DFT-PBE run on Sr4PdPb in Pmn21 finished: longest Pb–neighbour distance in the first coordination sphere = 3.860 angstrom
DFT-r2SCAN run on CdPb3Te4 in Imma, No. 74, -0.8% biaxial strain in the (100) plane finished: longest Pb–neighbour distance in the first coordination sphere = 3.355 angstrom, out-of-plane strain normal to (100) = 0.149 %